Simulation summary

According to SevenNet-l3i5 (machine-learned potential), V₃NbNi₂ (P4/mmm) has a lowest zone-centre optic mode frequency (negative when imaginary) of -101.2 cm^-1.
According to mBEEF, Cu₂CrSe₄ (Aem2) has a net magnetic moment μ of 0.11 μ_B/atom.